DFT results

PBEsol on r²SCAN+rVV10 geometries gives a free-standing (001) film of 6 cation layers cut from monoclinic (P21/c) HfO2 (with 3 H2O taken up on each face per 26 Å² cell) (remark: not checked against measurements) an energy relative to the bulk monoclinic (P21/c) phase and free H2O at 0 K of -162.0 meV per cation.
one-shot HSE06 on r²SCAN+rVV10 orbitals and geometries gives a free-standing (110) slab of polar orthorhombic (Pca21) Hf₀.₅Zr₀.₅O₂ with 8 cation layers (polar axis c, Hf and Zr in alternate planes, with 4 H2O taken up on each face per 37 Å² cell) (remark: not checked against measurements) an energy relative to the bulk monoclinic (P21/c) phase and free H2O at 0 K of -75.5 meV per cation and an energy of the crystal that it was cut from relative to the bulk monoclinic (P21/c) phase of 66.7 meV per cation.
r²SCAN+rVV10 predicts that a free-standing (-111) film of 5 cation layers cut from monoclinic (P21/c) ZrO2 (with 2 H2O taken up on each face per 44 Å² cell) (remark: not checked against measurements) has an energy relative to the bulk monoclinic (P21/c) phase and free H2O at 0 K of 89.6 meV per cation.